{"formula": "MgPbSnS3", "sg": "P3m1", "case": "Al substituting for Sn, 1 in 4", "xc": "DFT (LDA)", "calculated widest gap in the density of states around E_F [eV]": 0.383, "calculated energy separation between the highest filled and lowest empty states [eV]": 0.000}
{"formula": "aluminum oxide", "sg": "No. 6", "case": "neutral O monovacancy (site 1 of 9), 30 atoms/cell", "measured": "undoped Al2O3 (α, R-3c): band gap 8.7 eV (single crystal)", "xc": "DD-r2SCANH", "calculated widest gap in the density of states around E_F [eV]": 5.948, "calculated energy separation between the highest filled and lowest empty states [eV]": 5.948}
{"formula": "Cd1 Te3 Zn2", "sg": "No. 156", "xc": "DFT (PBEsol)", "calculated widest gap in the density of states around E_F [eV]": 0.779, "calculated energy separation between the highest filled and lowest empty states [eV]": 0.779}
{"formula": "K1 O2 Sc1", "sg": "No. 194", "xc": "hybrid DFT (HSE06)", "calculated widest gap in the density of states around E_F [eV]": 5.426, "calculated energy separation between the highest filled and lowest empty states [eV]": 5.426}
{"formula": "GeS", "sg": "P21/m", "case": "Pb substituting for Ge, 6.25% Pb", "measured": "undoped GeS (Pnma): band gap 1.65 eV", "xc": "DFT (LDA)", "remark": "doubtful: the cells may differ in a second way, such as a distortion that only some of them made, so their differences needn't come from the stated change", "calculated widest gap in the density of states around E_F [eV]": 0.501, "calculated energy separation between the highest filled and lowest empty states [eV]": 0.501}
{"formula": "Ga4AlN3P2", "sg": "C2", "case": "In substituting for Ga (4-fold site), 1 in 12", "xc": "r2SCAN0", "calculated widest gap in the density of states around E_F [eV]": 3.275, "calculated energy separation between the highest filled and lowest empty states [eV]": 3.275}
{"formula": "Hf1 Pt2 S3 Se3", "case": "Te-for-S substitution (site 2 of 3) in a sheet, 1/9 substitution", "xc": "hybrid DFT (HSE06)", "calculated widest gap in the density of states around E_F [eV]": 1.609, "calculated energy separation between the highest filled and lowest empty states [eV]": 1.609}
{"formula": "Cl3 Fr1 Tl2", "sg": "No. 139", "case": "neutral Fr monovacancy, 30 atoms/cell", "xc": "r2SCAN+rVV10", "calculated widest gap in the density of states around E_F [eV]": 3.415, "calculated energy separation between the highest filled and lowest empty states [eV]": 0.000}
{"formula": "ordered In0.25Ga0.375Al0.375Sb", "sg": "No. 1", "xc": "hybrid DFT (HSE06)", "calculated widest gap in the density of states around E_F [eV]": 0.756, "calculated energy separation between the highest filled and lowest empty states [eV]": 0.756}
{"formula": "K2Se5", "sg": "C2/m", "case": "neutral Se vacancy (5-fold site), 28-atom cell", "xc": "DSH", "calculated widest gap in the density of states around E_F [eV]": 1.893, "calculated energy separation between the highest filled and lowest empty states [eV]": 1.893}
{"formula": "ordered PbS0.625Se0.375", "sg": "No. 10", "case": "Br-for-Se substitution (site 1 of 2), 1/6 substitution", "xc": "hybrid DFT (HSE06)", "calculated widest gap in the density of states around E_F [eV]": 0.757, "calculated energy separation between the highest filled and lowest empty states [eV]": 0.000}
{"formula": "rock-salt zinc(II) oxide", "sg": "No. 225", "case": "Y-for-Zn substitution, 12.5% Y doping", "measured": "undoped ZnO (hexagonal): band gap 3.3 eV (4 K, direct)", "xc": "hybrid DFT (HSE06)", "calculated widest gap in the density of states around E_F [eV]": 2.029, "calculated energy separation between the highest filled and lowest empty states [eV]": 0.000}